Computed values

Within r2SCAN ΔSCF on r2SCAN+rVV10 geometries, a Ru atom (in a molecule with no bond to the surface; bonded to 10 C) of intact adsorbed RuCp2 on (0001)-oriented α-Al2O3 with its surface hydroxylated to 15.3 bridging OH per nm² (surface concentration Γ = 0.73 nm⁻²) (remark: its lab check passed, but had no case like this; its calibration, in a metal, may not carry over; less sure for a transition metal in a compound) is found to have a binding energy E_b of the ruthenium 3d5/2 level with respect to the vacuum level of the surface without adsorbates (calibrated to one measured line) of 284.94 eV.
Within RPBE ΔSCF on r2SCAN+rVV10 geometries, a surface Ru atom (bonded to 9 Ru, and to C of the adsorbate; 1.1 Å below the adsorbate-free surface's top heavy atom) beside intact adsorbed CpH on Ru(0001)-(2×2) with 0.25 ML of O in hcp sites (surface concentration Γ = 0.99 nm⁻²) (remark: its lab check passed, but had no case like this; a bond of the surface opens) is found to have a Ru 3d5/2 binding energy (referenced to the Fermi level, calibrated to one measured line) of 279.64 eV and a binding energy offset of the ruthenium 3d5/2 photoemission peak from the substrate's own peak of -0.35 eV.
Within RPBE ΔSCF on r2SCAN+rVV10 geometries, a Ru atom (bonded to 5 O, and to 2 Mo of the surface) of intact adsorbed Ru(acac)3 on bare Mo(110) slab (surface concentration Γ = 0.65 nm⁻²) (remark: its lab check passed, but had no case like this; partly dissociated, with a bond stretched by over 18%; its calibration, in a metal, may not carry over; at best metastable, as a reacted form is lower; less sure for a transition metal in a compound) is found to have a Ru 3d5/2 binding energy (referenced to the Fermi level, calibrated to one measured line) of 280.22 eV.
A Ru atom (bonded to 5 C, and to 2 Cu of the surface) of intact adsorbed tricarbonyl(1,3-cyclohexadiene)ruthenium on bare Cu(111) slab (surface concentration Γ = 1.14 nm⁻²) was studied in RPBE ΔSCF on r2SCAN+rVV10 geometries (remark: its lab check passed, but had no case like this; partly dissociated, with a bond stretched by over 18%; its calibration, in a metal, may not carry over; at best metastable, as a reacted form is lower; less sure for a transition metal in a compound), where its Ru 3d5/2 binding energy (referenced to the Fermi level, calibrated to one measured line) equals 280.31 eV.